DFT results

- gas-phase reaction [In(NH2)3]2 → 2 In(NH2)3: a collision-limit estimate on ωB97M-V//PBE0-D3(BJ) (remark: not checked against measurements) log₁₀ of the upper-bound high-pressure-limit rate coefficient in s⁻¹ at 200 °C -2.5, log₁₀ of the upper-bound high-pressure-limit rate coefficient in s⁻¹ at 300 °C 1.3, log₁₀ of the upper-bound high-pressure-limit rate coefficient in s⁻¹ at 400 °C 4.0
- silicon carbodiimide nitride (Si2CN4) (No. 41), Ge_C center: hybrid DFT (HSE06) (remark: this charge state isn't settled) nearest-neighbor Ge-N distance (charge state +1) 1.69 angstrom, off-centre displacement of the Ge atom at charge +1 1.01 angstrom, nearest-neighbor Ge-N distance (charge state 0) 1.65 angstrom, off-centre displacement of the Ge atom at charge 0 0.19 angstrom, nearest-neighbor Ge-N distance (charge state -1) 1.72 angstrom, off-centre displacement of the Ge atom at charge -1 0.64 angstrom
- amorphous In-Ga-Zn oxide (In:Ga:Zn = 2:1:1), In atom (bonded to 6 O at 2.03 to 2.22 Å), defect-free, quenched sample 3: HSE06 on r2SCAN geometries (remark: such values missed their lab check, which had only other elements; a learned potential made the glass) C_Q(¹¹⁵In) -123 MHz
- gaseous Bi(OMe)2, name: dimethoxobismuth: r2SCAN-D4//ωB97X-D3(BJ) (remark: not checked against measurements) vertical ionisation energy (VIE) 7.55 eV, adiabatic ionization energy 7.10 eV, electron affinity at the fixed neutral geometry 1.10 eV, adiabatic electron affinity (AEA) 1.42 eV, vertical photodetachment energy of the anion 1.46 eV
- perovskite SrTiO3 with 1 La for Sr and 1 Al for Ti in 4 formula units, lowest arrangement found, (001) film at +2% biaxial strain, space group P1, pseudocubic axes a ≤ b: r2SCAN+rVV10 (remark: not checked against measurements; functionals disagree on how polar it is; for one orientation of the dopants; omits the quantum motion that keeps real SrTiO3 non-polar; includes local shifts around the defects) avg. Ti polar shift ∥ a 0.054 angstrom, mean polar displacement Δ_Ti along b 0.029 angstrom, site-averaged Ti polar displacement δc 0.007 angstrom
- a single Ti adatom on bare AlN(10-10): HSE06+D3(BJ)//r2SCAN+rVV10 (remark: the same calculation in r2SCAN+rVV10 missed its lab check on metal adatoms; the adatom is metastable, as it's lower once it enters or rearranges the surface) atomic adsorption energy with respect to the isolated atom (negative means binding) -3.547 eV
- O-vacancy defect in a-In-Ga-Zn-O of metal composition In:Ga:Zn = 2:3:1 (atomic), 174-atom supercell, sample 7: hybrid DFT (HSE06) (remark: a learned potential made the glass; not checked against measurements; a lower path may be missing) migration energy for long-range transport measured from the global-minimum site, charge state +2 1.70 eV
- In-Ga-Zn oxide (amorphous, 3:1:1 metal atomic ratio), In atom (bonded to 6 O at 2.08 to 2.54 Å), melt-quench model no. 3, without defects: LAK on r2SCAN geometries (remark: such values missed their lab check, which had only other elements; a learned potential made the glass) C_Q(¹¹⁵In) -204 MHz
- gaseous BCl2(NEtMe)⁺, doublet, cation of: dichloro(ethylmethylamino)borane: ωB97X-D3(BJ) zero-point energy correction 3.207 eV
- reactant complex of the gas-phase reaction Hf(CH3O)3Cp + cyclo[OSiH2OSiH2OSiH2] → Hf(OSiH2OSiH2OSiH2OCH3)(CH3O)2Cp, singlet; second reactant: a molecular model of a siloxane ring of three Si; surface modeled: silica: ωB97X-D3(BJ) Si-O bond distance (bond that forms during the reaction) 2.11 angstrom, Mayer bond order of the Si–O bond formed in the reaction 0.33
- α-SnO (P4/nmm), interstitial Au: hybrid DFT (HSE06) (remark: a lower state may be missing; a further charge may be stable; this method missed its lab check) most positive thermodynamically stable charge state 1 e, lowest stable charge state q 0.00 e
- otherwise Cl-passivated Si(001)-2×1 surface, reaction H2Se(g) → SeH* + H* (dissociative adsorption) at the two atoms of one dimer (bare Si and bare Si), periodic surface cell, 2.36 nm²: transition-state theory on HSE06-D3(BJ)//r2SCAN+rVV10 with a ωB97M-V cluster correction (remark: r2SCAN+rVV10 missed its lab check on barriers) log10 of the rate coefficient in s⁻¹ for crossing the barrier out of the adsorbed state at 400 °C 10.5, log10 of the rate coefficient in s⁻¹ for crossing the barrier out of the adsorbed state at 600 °C 11.0, log10 of the rate coefficient in s⁻¹ for crossing the barrier out of the adsorbed state at 800 °C 11.3, log10 of the rate coefficient in s⁻¹ for crossing the barrier out of the adsorbed state at 1000 °C 11.5
- the gas-phase dissociative ionization e⁻ + Si(nPr)F2 → Si(nPr)F⁺ + F + 2 e⁻: ωB97M-V//ωB97X-D3(BJ) (remark: not checked against measurements) minimum energy thermochemically required for the reaction at 0 K 13.33 eV
- In-Ga-Zn oxide (amorphous, 3:2:1 metal atomic ratio), In atom (neighbours O at 2.06, 2.08, 2.12, 2.54 and 2.54 Å; H at 1.74 Å; nearest metal Zn at 3.03 Å; 1.74 Å from the defect) at interstitial H (charge -1; as H on metal; nearest metals In at 1.7 Å, In at 2.0 Å, Ga at 2.6 Å, Ga at 2.7 Å and Ga at 3.5 Å): LAK on r2SCAN geometries (remark: such values missed their lab check, which had only other elements; a learned potential made the glass; usually not the lowest form at this charge) C_Q(¹¹⁵In) -263 MHz, quadrupolar asymmetry parameter ηQ 0.79
- amorphous Al2O3 with 7.2 OH per nm², MoOCl4 adsorbed on a full inhibitor layer of aniline (bound by aniline + OH* → C6H6N* + H2O; 4.5 per nm²), 1.11 nm² cell: transition-state theory on r2SCAN+rVV10 (remark: not checked against measurements; one patch of a glass that a learned potential made; the adsorbed precursor is ionized, so this holds only at about one per cell; the slab has a lower form; with estimated vibrations) Arrhenius activation energy of molecular desorption at 400 °C 0.62 eV, log10(A_des / s⁻¹) for molecular desorption at 400 °C 16.3, lg(k_des/s⁻¹), molecular desorption, T = 250 °C 10.3, lg(k_des/s⁻¹), molecular desorption, T = 400 °C 11.6, lg(k_des/s⁻¹), molecular desorption, T = 550 °C 12.5
- second transition state in the aqueous cleavage of the Si-O bond of Si(OSiH3)2(OH)-OSiH3 (a cluster model of SiO2) by F⁻ with NH4⁺, 3 further explicit waters, etchant at 1 mol/L, its parts already together, associative path; at this point: Si-O breaks: ωB97M-V/SMD//B3LYP-D4 Si(central)–O(leaving) Wiberg index 0.18, partial charge on the central Si from IAO population analysis 1.95 e, net atomic charge of the leaving O from IAO population analysis -1.03 e
- aqueous [CoCl(H2O)5]²⁺, octahedral, singlet: ωB97M-V/SMD//B3LYP-D4 with 12 explicit outer waters sum of IAO charges on the outer-shell water molecules 0.80 e
- gaseous InHF2, name: difluorohydridoindium: ωB97X-D3(BJ) zero-point energy correction 0.260 eV
- Mo(CO)5 + Cl⁺ + 2e⁻ channel in the electron ionization of gas-phase MoCl(CO)5: PBE0-D3(BJ)//ωB97X-D3(BJ) (remark: not checked against measurements) minimum energy thermochemically required for the reaction at 0 K 15.54 eV
- I-adsorbed Ir(111) (θ = 3.9 I/nm², initially adsorbate-free surface), reaction 1/2 I2(g) → I(surface), 0.76 nm^2 surface supercell: rev-vdW-DF2//r2SCAN+rVV10 (remark: r2SCAN+rVV10 missed its lab check) cumulative average reaction energy up to this coverage, starting from zero -1.87 eV, mean differential reaction energy over the coverage step from 1.3 per nm² to this coverage -1.82 eV
- cubic Y2O3 (Ia-3), Ru on Y's site, on the 8a site with 6 O neighbours at a mean 2.28 Å: DD-RSH-CAM (remark: less sure for a partly filled d or f shell; the carriers may be the host's own; a charge may not be stable; the host's gap may be too wide) trap level Et − Ev (−/2−) 5.81 eV, trap depth Ec − Et (−/2−) 1.27 eV, trap level Et − Ev (2−/3−) 6.56 eV, trap depth Ec − Et (2−/3−) 0.52 eV
- reaction MoO2Br2* + Si* → MoO2Br* + SiBr* on Si-terminated hexagonal MoSi2(10-11): harmonic transition-state theory on r2SCAN+rVV10//rev-vdW-DF2 (remark: the same calculation in rev-vdW-DF2 missed its lab check on barriers) log10 of the site-normalized forward rate constant in s⁻¹ at unit coverages, 200 °C 1.2, log10 of the site-normalized forward rate constant in s⁻¹ at unit coverages, 300 °C 3.2, log10 of the site-normalized forward rate constant in s⁻¹ at unit coverages, 400 °C 4.5, log10 of the reverse rate constant in s⁻¹ at 300 °C, per site at unit coverages 1.4
- clean NiAl(110) surface, P atom (bonded to 3 Cl, and to Ni of the surface) of intact adsorbed PCl3, surface coverage 1.08 nm⁻²: r2SCAN on r2SCAN+rVV10 geometries (remark: at best metastable, as a reacted form is lower) ground-state Bader charge of P 1.41 e, Q_Bader of P (final state, incl. core-hole charge) 0.57 e, number of electrons gained by the adsorbate on core-hole formation from Bader analysis, which overestimates the charge transfer 1.07
- gaseous Ba(OtBu)2: PBE0-D3(BJ) Ba-L bond length (L bound through O) 2.252 angstrom, IAO atomic charge at the Ba centre 1.95 e, QTAIM charge on the central Ba 1.58 e
- Zr vacancy in amorphous Ru50Zr50, unweighted average over sites: DFT (r2SCAN) (remark: not checked against measurements; a learned potential made the glass; only 1 site gave a value; sites were chosen for an easy hop of the host's atom) ΔEf relative to bulk zirconium 3.12 eV
- In-Ga-Zn oxide (amorphous, 1:3:2 metal atomic ratio), Zn atom (neighbours O at 1.90, 1.94 and 2.06 Å; H at 1.62 Å; nearest metal Ga at 2.99 Å; 1.62 Å from the defect) at interstitial H (charge 0; as H on metal; nearest metals Zn at 1.6 Å, In at 2.2 Å, Ga at 2.5 Å, Ga at 3.1 Å and Ga at 3.2 Å): HSE06 on r2SCAN geometries (remark: a learned potential made the glass; the structure isn't a minimum in HSE06; this form is never the stable one in HSE06) s-orbital spin population in the atom's PAW sphere 0.007 electrons, p-orbital spin population in the atom's PAW sphere 0.021 electrons, nd↑ − nd↓ in the atom's PAW sphere 0.026 electrons
- bare Pt(111) slab, H2 adsorbed on a full inhibitor layer of (dimethylamino)trimethylsilane (bound by SiMe3(NMe2) → SiC5H14N* + ½ H2; 1.8 per nm²), simulation cell cross-section 1.67 nm²: r2SCAN+rVV10 minimum distance between hydrogen atoms of the molecule and surface hydrogen atoms 2.23 angstrom, net Bader charge of the adsorbed molecule -0.01 e
- Ga_Pt defect 1.0 Å beneath the Si-terminated (011) surface of PtSi, shortest axis b, longest axis c, gallium relaxes out of the lattice site: rev-vdW-DF2 signed vertical distance of Ga above the clean slab's top atoms 0.11 angstrom, displacement Δr of Ga from its nominal lattice site 1.25 angstrom, nearest Ga–Si separation 2.63 angstrom, nearest Ga–Pt separation 2.64 angstrom, net charge on gallium (Bader partitioning) 0.44 e, largest shift in a host atom's position 0.39 angstrom
- Pt5P2 (No. 15), r2SCAN-optimized geometry with lattice parameters b < c < a: DFT (r2SCAN) Fermi velocity averaged over the Fermi surface 4.67 ×10⁵ m/s
- amorphous oxide of In and Zn in the atomic ratio 1:3, Zn atom (bonded to 4 O; 3.85 Å from the defect) at an O vacancy holding one H (charge -1; as H on metal; the missing O was bonded to 1 In and 3 Zn; nearest metals Zn at 1.9 Å, Zn at 2.0 Å, Zn at 2.1 Å, In at 2.1 Å and Zn at 3.0 Å): HSE06 on r2SCAN geometries (remark: such values missed their lab check; a learned potential made the glass; it may ionize in a larger cell; metals trap two of the electrons, and in HSE06 such forms are almost never as stable as charge +1) ⁶⁷Zn C_Q 35.4 MHz
- MoO2Cl2 adsorbed on H-terminated 4H-SiC(0001), with one H on each top Si atom, adsorbed without dissociation, 1.02/nm²: r2SCAN+rVV10 total Bader charge summed over the adsorbate atoms, net of nuclear charge -0.02 e, vacuum level shift upon adsorption 0.19 eV
- Zr replacing a host Hf atom at the head-to-tail 90° domain wall lying in the (011) plane of orthorhombic HfO2 (Pca2_1, No. 29), (a,c,b) twin with b↔c, q = 0 defect at (0, 0, 0) in nonpolar parent cell coordinates, DW area 74 Å² per defect: LDA on r2SCAN+rVV10 geometries (remark: not checked against measurements) defect binding energy at the domain wall, where positive values favor binding 0.003 eV, magnitude of the energy change of the defect from one domain to the other 0.000 eV